HSE06@PBE run on ZrRbCsCl₆ in F-43m, ε_[110] = +0.8%, uniaxial finished: calculated E_gap = 5.4 eV
DFT-PBEsol run on Cd₄SeTe₃ in Cm finished: calculated E_gap = 0.4 eV